{"compound": "amorphous multicomponent oxide with In, Ga and Zn cations in a mole ratio of 5:1:3", "system": "In atom (bonded to 6 O; 2.60 Å from the defect) at interstitial H (charge -1; as a hydroxyl; nearest metals In at 2.5 Å, In at 2.6 Å, In at 2.6 Å, In at 2.7 Å and Zn at 3.4 Å)", "method": "r²SCAN", "remark": "not checked against measurements; a learned potential made the glass; it may ionize in a larger cell; metals trap two of the electrons, and in HSE06 such forms are almost never as stable as charge +1; includes a lasting rearrangement of the glass; without the cell's charged background, about 0.2 eV higher per unit of positive charge; with the core hole its sign may differ", "initial-state In 1s core-level shift (CLS) from the mean In binding energy in the defect-free film [eV]": 0.18, "In 1s binding energy shift without final-state effects, relative to the same atom in the absence of the defect [eV]": 0.26}
{"compound": "bare Cu(111)", "system": "reaction Ru(tmm)(CO)3 → Ru(tmm)(CO)2* + CO* (Ru(tmm)(CO)3 = tricarbonyl(trimethylenemethane)ruthenium) at a full inhibitor layer of methanesulfonic acid (bound by MeSO3H → CH3SO3* + ½ H2; 5.4 per nm²), 1.48 nm² cell", "method": "r2SCAN+rVV10", "remark": "a surface atom is drawn up, over an unknown barrier; an unconfirmed saddle; the inhibitors move aside, over an unknown barrier; the reference layer relaxed to a lower form", "Bader atomic charge of the Cu atom taking part in the reaction, at the transition state [e]": 0.89, "Bader atomic charge of the Ru atom taking part in the reaction, at the transition state [e]": 0.81, "Bader atomic charge of the C atom taking part in the reaction, at the transition state [e]": 1.06}
{"compound": "bare Mo(110)", "system": "full inhibitor layer of benzenethiol (bound by PhSH → C6H5* + S* + ½ H2), 1.54 nm² cell, 2.0 molecules per nm²", "method": "RPBE//r2SCAN+rVV10", "remark": "r2SCAN+rVV10 missed its lab check on layers' densities and losses; the first product reacted further; this form may be reached only by further steps", "average reaction energy per molecule [eV]": -2.97, "reaction energy of re-inserting the least stable molecule into the layer [eV]": -2.23}
{"compound": "single Cu adatom on the Ta(110) surface whose outermost layer is one-quarter Zr", "method": "r2SCAN+rVV10", "remark": "this method missed its lab check on metal adatoms; the slab's magnetism may be an artefact; the added element's arrangement is assumed", "energy of adsorption from the free atom (negative for stable adsorption) [eV]": -4.216}